DFT results

| Formula | Case | Functional | TS bond length of the Al–C bond that is cleaved [angstrom] | Minimum possible magnitude of the imaginary frequency at the saddle point [cm⁻¹] |
|---|---|---|---|---|
| Ta(110) surface, no adsorbates or surface termination groups | reaction AlMe3 → AlMe2* + Me* (dissociative adsorption), surface cell area 1.23 nm² | r²SCAN+rVV10 | 2.23 | 131 |